Calculated properties

PBEsol on HSE06 geometries predicts that the Fe_Ga-F_N associate in alpha-gallium(III) nitride (charge +1, spin 2, about Cs symmetry, nucleus: Ga with 4 N at 1.91 to 1.96 Å, 3.22 Å from the atom with the most spin, mean of 2 alike) (remark: the isotropic part lacks core polarization) has an isotropic hyperfine parameter a(⁶⁹Ga) of 19.1 MHz and a dipolar hyperfine coupling T(⁶⁹Ga) (A∥ = A_iso + 2T) of 1.42 MHz.
PBEsol on HSE06 geometries gives the Fe_Ga-C_O associate in β-gallium(III) oxide [C2/m] (charge +1, spin 2, on the Ga site with 6 O at a mean 2.00 Å and the O site with 3 Ga at a mean 1.87 Å, about Cs symmetry, nucleus: Ga with 3 O at 1.83 to 1.90 Å and 1 C at 1.99 Å, 3.32 Å from the atom with the most spin, mean of 2 alike) (remark: may be spin-contaminated; the isotropic part lacks core polarization) an isotropic hyperfine parameter a(⁶⁹Ga) of 27.3 MHz and a dipolar hyperfine coupling T(⁶⁹Ga) (A∥ = A_iso + 2T) of -1.12 MHz.